{"formula": "Zr₃HfO₈", "sg": "P1, no. 1", "xc": "r2SCAN meta-GGA", "average volume per atom [Å³ per atom]": 11.3}
{"formula": "Zn₂BeHgS₄", "sg": "R3m, no. 160", "xc": "DFT (PBEsol)", "average volume per atom [Å³ per atom]": 19.3}